## Bi2 Ge1 Te4, sheet, +1% uniaxial strain along a shortest lattice vector
PET-OMAD-S (machine-learned potential) results
strain energy: 0.352 meV/atom
in-plane uniaxial stress (+ tensile, − compressive): 0.501 N/m

## CaSO4 (space group F-43m), +1% uniaxial strain along [001]
GGA-PBE results
strain energy: 0.086 meV/atom
uniaxial stress (+ tensile, − compressive): 0.101 GPa

## Br6 Ce1 La1 (space group P$\bar{6}$), -1% uniaxial strain along [11-20]
PET-OMat-S (machine-learned potential) results
strain energy: 0.190 meV/atom
uniaxial stress (+ tensile, − compressive): -0.199 GPa

## Hf1 N3 Nb1 Ta1 (space group Imm2), +1.2% uniaxial strain along [001]
PET-OMat-S (machine-learned potential) results
strain energy: 1.395 meV/atom
uniaxial stress (+ tensile, − compressive): 3.179 GPa

## Ge5 Se7 Sn2 (space group C2/m), -3% uniaxial strain along [001]
GGA-PBEsol results
strain energy: 3.876 meV/atom
uniaxial stress (+ tensile, − compressive): -1.744 GPa

## Al8 Ca1 Co2 Mg1 (space group Cmmm), -1% biaxial strain in the (001) plane
PET-OMat-S (machine-learned potential) results
strain energy: 1.274 meV/atom
mean in-plane stress (negative in compression): -1.199 GPa

## 4H-SiC, +1.2% shear strain between [11-20] and [1-100]
GFN1-xTB (tight binding) results
strain energy: 0.694 meV/atom
shear stress: 1.643 GPa

## Ge1 N4 Sn1 Zn2 (space group Pc), +1.5% uniaxial strain along [001], other dimensions held
PET-MAD-S 1.6 (machine-learned potential) results
strain energy: 2.357 meV/atom
uniaxial stress (+ tensile, − compressive): 4.068 GPa

## Cs2SnI6 (space group Fm-3m), +0.5% biaxial strain in the (110) plane
MACE-MPA-0 (machine-learned potential) results
strain energy: 0.111 meV/atom
mean in-plane stress (negative in compression): 0.073 GPa

## ilmenite-type MnNiO3 (space group R-3), +4.5% uniaxial strain along [1-100], other dimensions held
PET-OMat-S (machine-learned potential) results
remark: not the ground state
strain energy: 17.89 meV/atom
uniaxial stress (+ tensile, − compressive): 12.44 GPa

## C2 N3 V2 W3 (space group Pm), +1.5% biaxial strain in the (001) plane
CHGNet 0.3.0 (machine-learned potential) results
strain energy: 4.901 meV/atom
mean in-plane stress (negative in compression): 5.342 GPa

## ordered Ga$_{0.75}$Al$_{0.25}$N (space group P$\bar{4}$3m), +2% biaxial strain in the (001) plane
GFN1-xTB (tight binding) results
strain energy: 4.584 meV/atom
mean in-plane stress (negative in compression): 2.811 GPa

## O6 Pb1 Sr1 Zr2 (space group I$\bar{4}$2m), +3% uniaxial strain along [100]
SevenNet-0 (machine-learned potential) results
strain energy: 6.841 meV/atom
uniaxial stress (+ tensile, − compressive): 5.069 GPa

## Cd1 Mn1 Se2 (space group C2/m), +1% biaxial strain in the (010) plane
PET-OMat-S (machine-learned potential) results
strain energy: 1.248 meV/atom
mean in-plane stress (negative in compression): 0.885 GPa

## wurtzite-derived ZnSiN$_2$, +1% biaxial strain in the (001) plane, other dimensions held
SevenNet-l3i5 (machine-learned potential) results
strain energy: 3.263 meV/atom
mean in-plane stress (negative in compression): 4.823 GPa

## wurtzite Si$_{0.5}$Ge$_{0.5}$ (space group P6$_3$mc), +3.6% biaxial strain in the (0001) plane, other dimensions held
Tersoff (force field) results
strain energy: 34.65 meV/atom
mean in-plane stress (negative in compression): 6.699 GPa